DFT results

[r2SCAN+U+rVV10] C₂H₉Cl₂NNiO₄ (space group No. 4): shortest H–O bond length = 0.97 Å, shortest N–H bond length = 1.03 Å, shortest H–C bond length = 1.09 Å, shortest C–O bond length = 1.26 Å, shortest Ni–O bond length = 2.04 Å, shortest H–Cl bond length = 2.12 Å